Simulation summary

formula & space group & functional & ΔH$_{f}$ [eV per atom] \\
\hline
Pd$_{12}$CoMg$_{3}$ & P4/mmm, tetragonal & r2SCAN & -0.34 \\